DFT results

Within PET-MAD-S 1.6 (machine-learned potential), Nb2SrO6 (space group C2/m) is found to have a lowest q = 0 optical phonon frequency ν_opt (minus sign if imaginary) of 109.8 cm-1, a Tr(κL)/3 at 300 K of 7.065 W/(m·K) and an isotopically pure lattice thermal conductivity κ_pure at 300 K, averaged over x, y and z of 7.073 W/(m·K).
BaYF5 (space group P4/mmm) (-2.25% biaxial strain in the (001) plane, other dimensions held) was studied in r2SCAN, where its lowest q = 0 optical phonon frequency ν_opt (minus sign if imaginary) equals 102.2 cm-1, its average electronic part of the relative permittivity equals 2.588, its long-wavelength index of refraction (isotropic average) equals 1.609 and its Δn (ne − no) equals -0.021.
Zr3S2Se4 (space group R3) was studied in SevenNet-l3i5+D3(BJ) (machine-learned potential), where its lowest q = 0 optical phonon frequency ν_opt (minus sign if imaginary) equals 66.13 cm-1.
Within r2SCAN, LaOsSi3 (space group I4mm) (-3% biaxial strain in the (001) plane) is found to have a lowest q = 0 optical phonon frequency ν_opt (minus sign if imaginary) of 128.1 cm-1.
Within PBEsol, Sr2CaPbTe4 (space group P2/m) (+1.5% uniaxial strain along [001]) is found to have a lowest q = 0 optical phonon frequency ν_opt (minus sign if imaginary) of 39.64 cm-1, an average electronic part of the relative permittivity of 8.142 and a long-wavelength index of refraction (isotropic average) of 2.853.
Within PBEsol, Al3Zn2Ba (space group P6/mmm) is found to have a lowest q = 0 optical phonon frequency ν_opt (minus sign if imaginary) of 99.23 cm-1, a phonon-limited basal-plane resistivity at 300 K of 14.31 micro-ohm cm, a phonon-limited electrical resistivity ρc at 300 K of 12.89 micro-ohm cm, an electron-phonon coupling constant λ of 0.462 and an average distance an electron travels between collisions at 300 K of 9.845 nm.
Within r2SCAN, wurtzite ZnSe (biaxially strained by -4.5% in the (10-10) plane) is found to have a lowest q = 0 optical phonon frequency ν_opt (minus sign if imaginary) of 45.57 cm-1, an average electronic part of the relative permittivity of 6.335 and a long-wavelength index of refraction (isotropic average) of 2.517. Experimentally, unstrained ZnSe (cubic, F-43m) has an electronic permittivity of 5.9. Experimentally, unstrained ZnSe (phase not stated) has a refractive index of 2.39 (single crystal, at 10600 nm, cubic).
Within r2SCAN, Sc2Ru2Al (space group Immm) (+1.6% biaxial strain in the (001) plane, other dimensions held) is found to have a lowest q = 0 optical phonon frequency ν_opt (minus sign if imaginary) of 107.4 cm-1.
Ti3SO5 (space group P31m) was studied in GFN1-xTB (tight binding), where its lowest q = 0 optical phonon frequency ν_opt (minus sign if imaginary) equals -158.1 cm-1.
Within r2SCAN, Cs4SiGeS6 (space group Cm) (under an applied pressure of 4 GPa) is found to have a lowest q = 0 optical phonon frequency ν_opt (minus sign if imaginary) of 21.75 cm-1.
Al2BaH2 (space group P-3m1) was studied in PET-OMAD-S (machine-learned potential), where its lowest q = 0 optical phonon frequency ν_opt (minus sign if imaginary) equals 129.5 cm-1.
Mg5CdZn4Sn2 (space group I4/mmm) (+2.4% biaxial strain in the (001) plane) was studied in r2SCAN, where its lowest q = 0 optical phonon frequency ν_opt (minus sign if imaginary) equals 23.74 cm-1.
InAuTi (space group P6_3/mmc) was studied in HSE06, where its lowest q = 0 optical phonon frequency ν_opt (minus sign if imaginary) equals 54.14 cm-1.
LuH2Se2Cl (space group P2_1/m) was studied in HSE06, where its lowest q = 0 optical phonon frequency ν_opt (minus sign if imaginary) equals 51.89 cm-1.
Within rev-vdW-DF2, CaSb2S4 (space group R-3m) is found to have a lowest q = 0 optical phonon frequency ν_opt (minus sign if imaginary) of 37.32 cm-1.
CrVMoWC2 (space group P4mm) (in the NbMoVCrC2 lattice) was studied in r2SCAN, where its lowest q = 0 optical phonon frequency ν_opt (minus sign if imaginary) equals 120.6 cm-1.
CsNO2 (space group Cm) was studied in PBEsol, where its lowest q = 0 optical phonon frequency ν_opt (minus sign if imaginary) equals 48.84 cm-1, its average electronic part of the relative permittivity equals 2.252 and its long-wavelength index of refraction (isotropic average) equals 1.501.
Within MACE-MPA-0 (machine-learned potential), CuInSnTe4 (space group I-4) is found to have a lowest q = 0 optical phonon frequency ν_opt (minus sign if imaginary) of 49.77 cm-1.
Sn2Ni3Ag2 (space group R-3m) was studied in PBEsol, where its lowest q = 0 optical phonon frequency ν_opt (minus sign if imaginary) equals 68.24 cm-1, its phonon-limited basal-plane resistivity at 300 K equals 9.503 micro-ohm cm, its phonon-limited electrical resistivity ρc at 300 K equals 26.25 micro-ohm cm, its electron-phonon coupling constant λ equals 0.329 and its average distance an electron travels between collisions at 300 K equals 9.294 nm.
Within r2SCAN, NaLiCdTiO4 (space group I-4) (+1.5% biaxial strain in the (001) plane) is found to have a lowest q = 0 optical phonon frequency ν_opt (minus sign if imaginary) of 137.7 cm-1, an average electronic part of the relative permittivity of 3.384, a long-wavelength index of refraction (isotropic average) of 1.840 and a Δn (ne − no) of 0.041.
Within PBEsol, B4P3Sb (space group Amm2) (-0.75% uniaxial strain along [001]) is found to have a lowest q = 0 optical phonon frequency ν_opt (minus sign if imaginary) of 126.6 cm-1, a Tr(κL)/3 at 300 K of 167.1 W/(m·K) and an isotopically pure lattice thermal conductivity κ_pure at 300 K, averaged over x, y and z of 190.3 W/(m·K).
MgHgZn3S3Te2 (space group Cm) was studied in PBEsol, where its lowest q = 0 optical phonon frequency ν_opt (minus sign if imaginary) equals 26.27 cm-1.
Within r2SCAN, BiAuRbCs (space group Ama2) (in the CsKAuBi lattice) is found to have a lowest q = 0 optical phonon frequency ν_opt (minus sign if imaginary) of 24.86 cm-1.
GaScN2 (space group P3m1) (-1.5% uniaxial deformation along [1-100]) was studied in PBEsol, where its lowest q = 0 optical phonon frequency ν_opt (minus sign if imaginary) equals 141.6 cm-1.
Within N12, InV2 (space group I4/mmm) is found to have a lowest q = 0 optical phonon frequency ν_opt (minus sign if imaginary) of 155.3 cm-1.
Na2CuBi (space group Cmcm) was studied in r2SCAN, where its lowest q = 0 optical phonon frequency ν_opt (minus sign if imaginary) equals 49.45 cm-1.
Ni4W (space group I4/mmm) was studied in PBEsol, where its lowest q = 0 optical phonon frequency ν_opt (minus sign if imaginary) equals 113.9 cm-1.
Within r2SCAN, SnSi4Ge2C (space group Pm) (+1% biaxial strain in the (001) plane) is found to have a lowest q = 0 optical phonon frequency ν_opt (minus sign if imaginary) of 63.23 cm-1.
Within HSE06, Li2O (space group Fm-3m) (+1.5% uniaxial deformation along [001]) is found to have a lowest q = 0 optical phonon frequency ν_opt (minus sign if imaginary) of 441.1 cm-1.
AuInSb2 (space group Pmm2) (in the InGaSb2 lattice) was studied in HSE06 (remark: doubtful: the cells may differ in a second way, such as a distortion that only some of them made, so their differences needn't come from the stated change), where its lowest q = 0 optical phonon frequency ν_opt (minus sign if imaginary) equals 18.24 cm-1.
VIr2Ga (space group Fm-3m) was studied in PBEsol, where its lowest q = 0 optical phonon frequency ν_opt (minus sign if imaginary) equals 115.6 cm-1.
Pd3Mo (space group I4/mmm) was studied in r2SCAN, where its lowest q = 0 optical phonon frequency ν_opt (minus sign if imaginary) equals 138.0 cm-1.